First-principles data

amorphous InGaZnO4, 12 non-hydroxyl O atoms (those within 4 Å of the defect) at interstitial H (charge +1; as a hydroxyl; nearest metals Ga at 2.4 Å, Zn at 2.4 Å, Zn at 2.5 Å, Zn at 2.8 Å and Ga at 2.9 Å) by DFT (r2SCAN) (remark: not checked against measurements; a learned potential made the glass; without the cell's charged background, about 0.2 eV higher per unit of positive charge) => mean O 1s ΔBE (initial state, same atoms, defective minus defect-free) 0.03 eV